Crystal; Case; Method; E_form(H⁺) at the H donor level [eV]
Ruddlesden-Popper Ba2ZrO4; H_i defect; derived from HSE06, and from the study of a defect (r2SCAN, against HSE06's band edges); 1.54